RbTl2F3 in Pmc21
functional: r2SCAN + SOC
spin-splitting energy ΔE (VB): 1 meV
conduction-electron spin splitting: 0.00 meV